Formula, Symmetry, Theory, Interband contribution to ε_2 at 0.5 eV, Interband contribution to ε_2 at 0.75 eV, Interband contribution to ε_2 at 1 eV, Interband contribution to ε_2 at 1.25 eV, Interband contribution to ε_2 at 1.5 eV, Interband contribution to ε_2 at 2 eV
La4AuGaN, "Cmcm, No. 63", r²SCAN, 32, 28, 25, 28, 23, 16
Ag9In2Ga, "P4/mmm, No. 123", r²SCAN, 33, 25, 28, 21, 15, 6.0